1. Ir₄Zn₂GaGe in P4/mmm: r2SCAN meta-GGA elastic constant (C11) 379 GPa, elastic constant (C12) 182 GPa, elastic constant (C13) 181 GPa, elastic constant (C33) 373 GPa, elastic constant (C44) 94.2 GPa, elastic constant (C66) 97.8 GPa
2. CsRbTl₂I₈ in I4̄: r²SCAN+rVV10 computed band gap 1.52 eV
3. Hg3(AsO4)Br in P213: r2SCAN meta-GGA quadrupole coupling size (Br) 34.8 MHz, highest NQR line (Br) 17.4 MHz
4. K₂VBr₂Cl₄ in I4/m: r²SCAN+U+rVV10 site moments (V) 0.98 μB
5. NbV₂In in P4/mmm: r2SCAN meta-GGA states at the Fermi level per eV per atom of its element (Nb 4d) 0.51, states at the Fermi level per eV per atom of its element (V 3d) 0.49, states at the Fermi level per eV per atom of its element (In 5s) 0.031, states at the Fermi level per eV per atom of its element (In 5p) 0.13
6. YNi2Ge in P63/mmc: r2SCAN meta-GGA mean Bader charge (Y) 1.72 e, mean Bader charge (Ni) -0.65 e, mean Bader charge (Ge) -0.43 e
7. Sr₃Al₂Sn₄ in C2/m: r2SCAN meta-GGA elastic constant (C11) 53.5 GPa, elastic constant (C12) 39.0 GPa, elastic constant (C13) 19.9 GPa, elastic constant (C22) 89.2 GPa, elastic constant (C23) 16.4 GPa, elastic constant (C33) 85.6 GPa
8. LiMnO4·3H2O in P63mc: r²SCAN+SOC valence spin splitting 0.00 meV, conduction spin splitting 0.00 meV
9. La3NiIr2Sn3 in P-62m: r2SCAN meta-GGA (remark: metallic, and in good metals electrons carry most of the heat) bulk over shear modulus 2.23, longitudinal sound speed 4.07 km/s, transverse sound speed 2.16 km/s, mean sound speed 2.41 km/s, Debye temperature 253 K, minimum lattice thermal conductivity 0.58 W/(m K)
10. Pd5Pt4Ge4 in I4/m: r2SCAN meta-GGA unscreened plasma energy of free electrons 3.91 eV, least unscreened plasma energy over polarisations 3.28 eV, lowest plasmon 16.48 eV, plasmonic quality −ε1/ε2 at 633 nm 0.15, sunlight absorbed by an opaque piece 40 %, daylight through a 10 nm film 26 %
11. BaPd₂Si in R3̄m: r2SCAN meta-GGA field gradient Vzz (Ba) -19.4 ×10²¹ V/m², field gradient's asymmetry (Ba) 0.00, quadrupole coupling size (Ba) 111 MHz, highest NQR line (Ba) 55.5 MHz, field gradient Vzz (Pd) 9.09 ×10²¹ V/m², field gradient's asymmetry (Pd) 0.00
12. ScMg₄Cu₅ in P4/mmm: r2SCAN meta-GGA nearest neighbours (Mg–Cu) 2.69 Å, nearest neighbours (Sc–Cu) 2.77 Å
13. C₁₀H₁₃NO₂S in P1̄: r²SCAN+rVV10 distance to the next valence band 0.19 eV
14. C10H14N4S2 in P21/c: HSE06 hybrid DFT computed band gap 4.27 eV
15. La₃Cu₄Ga₄ in Immm: r2SCAN meta-GGA interband ε2 (0.5 eV) 73, interband ε2 (0.75 eV) 47, interband ε2 (1 eV) 37, interband ε2 (1.25 eV) 25, interband ε2 (1.5 eV) 16, interband ε2 (2 eV) 9.5
16. SrMo(PO₄)₂ in P1̄: r²SCAN+U elastic constant (C45) -0.4 GPa, elastic constant (C46) 10.6 GPa, elastic constant (C56) 0.3 GPa
17. YIrH6 in R-3m: r2SCAN meta-GGA cohesive energy with spin-orbit coupling 3.59 eV/atom
18. Y₃Mg₃CuGaAl in P6̄: r2SCAN meta-GGA colour CIELAB (L*) 83, colour CIELAB (a*) -5, colour CIELAB (b*) 7, colour CIELAB (C*) 8
19. Y3Ga5TiO14 in P321: r2SCAN meta-GGA electron density of states mass 5.0 m_e, effective density of conduction states at 300 K 2.8e+20 per cm³, distance to the next conduction band 0.27 eV, hole mass 3.0 m_e, hole density of states mass 6.4 m_e, effective density of valence states at 300 K 4.1e+20 per cm³
20. Zr₂Ir in Pnma: r2SCAN meta-GGA nearest neighbours (Zr–Ir) 2.65 Å
21. K4LaCe3S8 in R-3m: r²SCAN+rVV10 nearest neighbours (Ce–S) 2.88 Å, nearest neighbours (La–S) 2.90 Å, nearest neighbours (K–S) 3.21 Å
22. AgMo3O6(PO4)2 in P21/m: r²SCAN+U electron density of states mass 6.8 m_e, effective density of conduction states at 300 K 4.4e+20 per cm³, distance to the next conduction band of its spin 0.00 eV, distance to the conduction bottom of the other spin 0.13 eV, hole mass 5.1 m_e, hole density of states mass 4.7 m_e
23. CePdSn in Pnma: r2SCAN meta-GGA formation energy -0.93 eV per atom
24. ScHfWO₆ in P4₂nm: r²SCAN+U shifted to the HSE06 gap refractive index at 589 nm (across c) 2.36, refractive index at 589 nm (along c) 2.42